compound & space group & system & functional & remark & result \\
\hline
monoclinic HfO$_{2}$ & - & F-Ba pair (F$_{O}$–Ba$_{Hf}$), charge 0, spin 1/2, on the O site with 3 Hf at a mean 2.08 Å, about C1 symmetry, nucleus: O with 3 Hf at 2.05 to 2.11 Å, 2.66 Å from the atom with the most spin & r2SCAN on HSE06 geometries & this charge is never the stable one; in a test radical the isotropic part was over 25% off the all-electron value & Fermi contact hyperfine coupling a$_{iso}$ of ¹⁷O -7.74 MHz; axial component of the ¹⁷O hyperfine tensor, (A∥ − A$_{iso}$)/2 -4.95 MHz \\
MoF$_{6}$ over fluorinated rutile SnO$_{2}$(110) bearing F at 4.7 nm⁻² in terminal and 4.7 nm⁻² in bridging sites & - & molecularly adsorbed at 0.78 per nm² & r2SCAN+rVV10 & - & net Bader charge of the adsorbate 0.00 e; vacuum-level change caused by the adsorbate -0.17 eV \\
baddeleyite (ZrO$_{2}$) & - & Sc-C pair (Sc$_{Zr}$–C$_{O}$), minimum-energy configuration at every charge state & r2SCAN & the pair may not be bound; not checked against measurements & lowest principal value of the defect elastic dipole, q = -3, Fermi energy at the valence-band maximum (expansion positive) 5.7 eV; intermediate principal component of the defect elastic dipole in charge state -3, Fermi energy at the valence-band maximum, positive for a defect that expands the host 8.2 eV; largest principal value of the elastic dipole tensor in charge state -3 with the Fermi level at the VBM (positive for lattice expansion) 20.7 eV \\
β-Si3N4(0001) with 6.0 OH and 6.0 NH per nm² & - & Si atom (bonded to 3 Cl and Si, and to O of the surface) of intact adsorbed Si2Cl6, coverage 0.67 per nm² & PBEsol ΔSCF on r2SCAN+rVV10 geometries & not checked against measurements; the surface is metastable, as it has a lower form; partly dissociated, with a bond stretched by over 18%; a bond of the surface opens & Si 2p3/2 binding energy shift relative to Si bonded to 3 Cl and Si in gas-phase Si$_{2}$Cl$_{6}$ -1.01 eV \\
GaN & - & F-Sc pair (F$_{i}$–Sc$_{Ga}$), minimum-energy configuration at every charge state & DD-r2SCAN & not checked against measurements & lowest principal value of the defect elastic dipole, q = -1, Fermi energy at the valence-band maximum (expansion positive) 17.1 eV; intermediate principal component of the defect elastic dipole in charge state -1, Fermi energy at the valence-band maximum, positive for a defect that expands the host 17.6 eV; largest principal value of the elastic dipole tensor in charge state -1 with the Fermi level at the VBM (positive for lattice expansion) 18.0 eV \\
thermal ALD of CuAl2 on Al-terminated θ-CuAl2(001) from Cu(hfac)(cod), then Al(C2H5)3 & - & doses: 10 Pa for 2 s then 100 Pa for 10 s, with 5 s purges, cod: 1,5-cyclooctadiene, hfac: hexafluoroacetylacetonate & a mean-field microkinetic model on r2SCAN+rVV10//rev-vdW-DF2 (worse than guessing on published processes) & this model missed its lab check; the precursor already loosens a ligand as it lands; the model has no sink for the precursor's carbon, so any that stays limits growth; saturation is unsure, as dense layers rebuild the surface; no growth of CuAl2, with solid Al2O3 favoured; that may be false, as this functional puts deposition too far uphill & net areal density of Al atoms added per cycle at 100 °C 0.00 atoms/nm²; net areal density of Cu atoms added per cycle at 100 °C 0.00 atoms/nm² \\
bare Cu(111) & - & intact adsorbed (di-sec-butylamino)silane, coverage 1.14 per nm² & r2SCAN on r2SCAN+rVV10 geometries & - & surface work function in the presence of the adsorbate 3.65 eV \\
bare AlAs (001) slab with a c(4×4)β surface reconstruction & - & reaction Ga(C2H5)3(g) → Ga(C2H5)2* + C2H5* (dissociative adsorption) at the two atoms of one dimer (bare As and bare As), mid-block dimer, 1.28 nm² periodic cell & transition-state theory on HSE06-D3(BJ)//r2SCAN+rVV10 & r2SCAN+rVV10 missed its lab check on barriers & log10 k$_{ads}$→TS (k in s⁻¹) at 400 °C 2.9; log10 k$_{ads}$→TS (k in s⁻¹) at 550 °C 4.7; log10 k$_{ads}$→TS (k in s⁻¹) at 700 °C 5.9 \\
the gas-phase dissociative ionization e⁻ + SeH(NHtBu) → Se(NHtBu)⁺ + H + 2 e⁻ & - & - & ωB97M-V//ωB97X-D3(BJ) & not checked against measurements & reaction threshold energy from thermochemistry at 0 K 10.49 eV \\
amorphous In-Ga oxide (In:Ga = 1:1) & - & In atom (with a share of the trapped electrons; neighbours O at 2.08, 2.11 and 2.27 Å; nearest metal Ga at 2.65 Å; 1.47 Å from the defect) at an O vacancy with one H 3.3 Å away (charge -1; as H on metal; the missing O was bonded to 1 In and 2 Ga; the metals nearest to the vacant site are In at 1.5 Å, Ga at 1.7 Å, Ga at 2.7 Å, Ga at 3.5 Å and In at 3.7 Å) & LAK on r2SCAN geometries & such values missed their lab check, which had only other elements; a learned potential made the glass; metals trap two of the electrons, and in HSE06 such forms are almost never as stable as charge +1 & nuclear quadrupole interaction constant C_Q(¹¹⁵In) -431 MHz; asymmetry parameter η of the electric field gradient tensor 0.82 \\
an intermediate of the gas-phase ligand exchange Co(CH2CHCH2)(CO)3 + Al(CH3)3 → Co(CH3)(CO)3 + Al(CH2CHCH2)(CH3)2 & - & singlet, with both the old and the new bonds & r2SCAN-D4//ωB97X-D3(BJ) & not checked against measurements & ΔH(298 K) relative to separated reactants 53.7 kJ/mol \\
a-InGaZnO$_{4}$ (6.9 OH/nm²) & - & band of the N-H stretch of hydrogen-bonded NH bonded to C and Si (one mode per cell) at the reacting site before the step O-SiH2(NHtBu)* + H2O → O-SiH2(OH)* + tBuNH2 (earlier: SiH2(NHtBu)2 binds at O-H and loses NHtBu as tBuNH2), cell area 1.2 nm² & r2SCAN+rVV10 & one small patch, and a learned potential made the glass & mean bond length ⟨r⟩ of the stretching bonds 1.025 Å; Cartesian IFC between the bonded atoms in the bond direction 36.6 eV/Å²; H···O hydrogen-bond length 2.00 Å \\
rhombohedral LaAlO$_{3}$ & R-3c & N-N pair (N$_{O}$–N$_{O}$), minimum-energy configuration at every charge state & HSE06 & rough, as the host's stress is far from linear; the supercell may bias an open shell's anisotropy; it may have changed its form; not checked against measurements & ΔE$_{form}$ (-2% biaxial strain, (001) plane, q = +3, E$_{F}$ at VBM) 682 meV \\
chlorinated alpha-Al$_{2}$O$_{3}$ (0001) with 5.1 terminal Cl per nm² plus 5.1 bridging OH per nm² & - & surface O atom (bonded to 3 Al, and to Al of the adsorbate; 2.6 Å below the adsorbate-free surface's top heavy atom; one of 2 alike) beside the adsorbed product of the step O-H* + AlMe2(OiPr) → O-AlMe(OiPr)* + CH4, adsorbed at an areal density of 0.73/nm² & r2SCAN ΔSCF on r2SCAN+rVV10 geometries & its lab check passed, but had no case like this; the product may have lower forms & E$_{B}$(O 1s) (adsorbate-free surface E$_{vac}$ = 0, calibrated to one experimental line) 538.75 eV; O 1s chemical shift referenced to the substrate's own O 1s line 0.63 eV; initial-state contribution to the O 1s core-level shift relative to the substrate peak 0.67 eV; ΔBE_final(O 1s) vs. substrate peak -0.04 eV \\
decomposition of NbF$_{5}$* to NbF$_{4}$* + F* over silicon-terminated NbSi$_{2}$(10-12) with preadsorbed chlorine (7.8 atoms/nm²) & - & surface cell area 1.53 nm² & harmonic transition-state theory on rev-vdW-DF2 & this method missed its lab check on clean surfaces' barriers; the layer has a lower arrangement that the search missed; the surface itself rearranges; counts from the reactant's rearranged layer; any barrier to entering the layer is left out; may be too fast, as any rise to the separated fragments isn't counted & log₁₀ of the reaction probability per gas-surface collision at 300 °C, without blocking by the layer -5.4 \\
C_O + H near the interface of amorphous Al$_{2}$O$_{3}$ on amorphous InGa$_{3}$Zn$_{2}$O$_{8}$ & - & a-InGa$_{3}$Zn$_{2}$O$_{8}$ side of interface 1, d = 1.0 Å & HSE06 & one site in one model; includes a wider rearrangement of the stack; the passivant doesn't stay bonded at the defect; its depth differs with its charge; not checked against measurements & energy released on binding a free H atom, with the defect in charge state +2 both before and after 2.72 eV \\
MoP & P-6m2 & vacancy-assisted Nb migration, substitutional on the Mo site, paired with a Mo vacancy, chemical potentials limited by the elemental phases or spontaneous vacancy formation, competing compounds neglected & optB86b-vdW on r2SCAN geometries & the same calculation in r2SCAN missed its lab check; a structure wasn't relaxed in its final electronic state; diffusion in real samples may be far faster & activation energy for diffusion including vacancy formation in the molybdenum-rich limit 6.26 eV; activation energy for diffusion including vacancy formation in the phosphorus-rich limit 4.89 eV \\
uncovered GaAs (110) crystal face & - & etch step ClF3(g) → ClF (on 1 As) + 2 F (each on 1 Ga) (ClF3 breaking its Cl-F bond), 1.35 nm² surface cell & HSE06-D3(BJ)//r2SCAN+rVV10 & not checked against measurements; a lower product lies off this path & ΔE (separated reactants → product) -3.93 eV \\
single Re adatom on the Zn(0001) surface & - & - & PBEsol & the same calculation in r2SCAN+rVV10 missed its lab check on metal adatoms; functionals disagree on its spin & energy change on adsorbing an isolated atom on the surface (negative if bound) -4.003 eV \\
ordered Mg$_{0.75}$Cd$_{0.25}$Te & P-43m & substitutional C on the Mg site (C$_{Mg}$), chemically ordered alloy & DD-RSH-CAM & - & nearest-neighbour distance d$_{NN}$ of C (neighbour: Te), charge +2 2.24 Å; displacement of C from the lattice site in charge state +2 0.06 Å; nearest-neighbour distance d$_{NN}$ of C (neighbour: Te), charge +1 2.32 Å; displacement of C from the lattice site in charge state +1 0.03 Å; nearest-neighbour distance d$_{NN}$ of C (neighbour: Te), charge -1 2.15 Å; displacement of C from the lattice site in charge state -1 1.82 Å \\
β-Ga$_{2}$O$_{3}$ & C2/m & Si-C pair (Si$_{Ga}$–C$_{O}$), charge -1, at a 4-fold site of O and a 4-fold site of Ga, Cs symmetry, local vibrational mode: the 2nd highest of 2 & HSE06 at r2SCAN's lattice & its lab check passed, but had no case like this; may lie within the host's longitudinal optical band & harm. freq. 821 cm^-1 \\
amorphous SiO2 with 4.1 OH per nm² & - & Si atom (in a molecule with no bond to the surface; bonded to F and 3 C) of intact adsorbed SiMe3F, coverage 0.69 per nm² & HSE06 ΔSCF on r2SCAN+rVV10 geometries & its lab check passed, but had no case like this; one small patch, and a learned potential made the glass; the surface is metastable, as it has a lower form & E$_{B}$(Si 2p3/2) (adsorbate-free surface E$_{vac}$ = 0, calibrated to one experimental line) 106.62 eV; Si 2p3/2 chemical shift referenced to the substrate's own Si 2p3/2 line -2.29 eV \\
H-terminated Si(111) (one H per surface Si atom) & - & etch step (*Si)3SiBr + HCl(g) → (*Si)2SiBrCl + *SiH (HCl breaking the Si-Si back bond), 1.15 nm² surface cell & transition-state theory on RPBE//r2SCAN+rVV10 & r2SCAN+rVV10 missed its lab check on barriers; a higher saddle may lie on the way; a lower path may exist; other bonds change too & log10(r/s⁻¹) for barrier crossing per vacant site from the gas at 1 Torr and 25 °C -37.1; log10(r/s⁻¹) for barrier crossing per vacant site from the gas at 1 Torr and 250 °C -20.0; log10(r/s⁻¹) for barrier crossing per vacant site from the gas at 1 Torr and 600 °C -10.8 \\
oxygen vacancy in amorphous Al–Sn–Zn–O (Al:Sn:Zn = 1:2:4) & - & averaged over sites & DD-PBE0 & a learned potential made the glass; leaves out levels buried in the valence band, so may be too shallow & occupied KS defect level relative to the CBM, charge state 0 -2.41 eV \\
fluorine substituting for oxygen in amorphous indium gallium zinc oxide (In:Ga:Zn = 2:3:1) & - & at an O site with original Ga–O bonds of 1.94 and 2.06 Å and In–O bonds of 2.23 and 2.37 Å & HSE06 (relaxed in HSE06) & a learned potential made the glass; not checked against measurements; one site in one model & Fermi level, counted upwards from the conduction band minimum, at which the ion takes two electrons and parts into a neutral O vacancy and a distant ion (charge +1) 0.81 eV \\
interstitial H close to the interfaces between SiO$_{2}$ and both polar basal faces of 4H-SiC (model 3) & - & 1.4 Å into the amorphous SiO$_{2}$ from interface 1, the Si face, (0001), of 4H-SiC against SiO$_{2}$, bonded to 1 C at charge +1, bonded to 1 C at charge -1 & HISS & one site in one model; its rebonding leaves an atom further out short of a bond; the same calculation in HSE06 missed its lab check & thermodynamic transition level ε(+1/0) relative to the 4H-SiC valence band maximum 2.02 eV; thermodynamic transition level ε(0/-1) relative to the 4H-SiC valence band maximum 3.22 eV \\
Si$_{3}$H$_{8}$* dissociation to SiH$_{3}$SiHSiH$_{3}$* and H* on CH$_{3}$-precovered (10.3 nm⁻²), Si-terminated C54-TiSi$_{2}$(111) & - & surface cell area 1.36 nm² & harmonic transition-state theory on rev-vdW-DF2 & this method missed its lab check on clean surfaces' barriers; the layer has a lower arrangement that the search missed; the surface itself rearranges; the layer rearranges into a lower form than its reference; may include a further rebuilding of the surface; the barrier may be too low, as DFT didn't follow the whole path & log₁₀ of the reaction probability per gas-surface collision at 300 °C, without blocking by the layer -14.9 \\
Nb & Im-3m & interstitial-interstitial H–O complex, separated by 3.41 Å, 1 host atom adjacent to both, 4 Nb around H, 6 Nb around O, 108-site supercell & PBEsol on rescaled r2SCAN geometries & not checked against measurements & E$_{b}$ (positive if bound) -0.008 eV \\
BH$_{3}$* → BH$_{2}$* + H* on Ir(111) already carrying 7.8 × 10¹⁴ Cl adatoms/cm² & - & surface cell area 1.03 nm² & RPBE//rev-vdW-DF2 & the search may have missed a lower arrangement of the layer; the saddle is mainly another motion than the bond's breaking; the clean surface's value is doubtful; further bonds break past the saddle; the top lies below the separated reactants or products & ΔE$_{TS}$ relative to the clean surface (gas-phase reference for both) 1.22 eV \\
N on Si's site with added H near the interface of pseudomorphic Si0.75Ge0.25 on Si(001) & - & within Si$_{0.75}$Ge$_{0.25}$, 7.9 Å from interface no. 1 & TASK & one site in one model; shallow levels aren't counted; the passivant doesn't stay bonded at the defect & defect charge q stable over the whole Si$_{0.75}$Ge$_{0.25}$ bandgap 0.00 e \\
O interstitial in amorphous In-Ga-Zn-O (In:Ga:Zn = 3:2:1) & - & site whose relaxed q = 0 state is a peroxy group, bonds in Å: first O to Ga 1.88 and In 2.26, second O to In 2.10 and 2.24 & r2SCAN & a learned potential made the glass; not checked against measurements, and a related check on crystals missed; the RPA puts such levels lower in energy; one site in one model & (0/-2) charge transition level below the CBM 0.77 eV \\
Al$_{2}$O$_{3}$ on InGaZnO$_{4}$ (both amorphous) & - & Al atom (bonded to 5 O at 1.75 to 2.06 Å; 2.1 Å from the defect's centre; 5.1 Å into the amorphous Al2O3 from the interface) at an O vacancy (charge +2; 4.3 Å into the amorphous Al2O3 from the interface) in a stack & PBEsol ΔSCF on HSE06 geometries & atoms' shifts narrowly missed their lab check; one small model of the interface; includes a wider rearrangement of the stack; the frozen core made Al's shifts 12% off in test molecules & Al 2p core-level shift relative to the same atom in the defect-free structure 0.96 eV; initial-state term of ΔE$_{B}$(Al 2p) relative to the same atom in the defect-free model 0.94 eV; final-state contribution to the Al 2p core-level shift relative to the same atom without the defect 0.02 eV \\